Calculated properties

Within MACE-MPA-0 (machine-learned potential), hexagonal LaGdCd6 in P-6m2 is found to have a formation energy referenced to the P63/mmc phases of GdCd3 and LaCd3 of 5.396 meV per atom.